GGA-PBEsol gives the [-12-10]-oriented step edge on the (10-10) face of Co in P63/mmc, #194 (one-layer step derived from non-reconstructed vicinal (30-31), 11.9 Å terraces capped by a narrowly spaced plane pair, second most energetically favorable edge termination at the PBEsol level, its lowest-coordination site being Co with 6 nearest neighbors, mean value for Co atoms having 10 neighbors inside a 2.92 Å radius) an outward displacement from the bulk position normal to the vicinal surface of 0.02 angstrom, a mean signed deviation of bond lengths from their bulk values of -0.5 %, a mean energy of the filled d states (EF set to zero) of -2.15 eV and an atomic magnetic moment of 1.66 Bohr magnetons.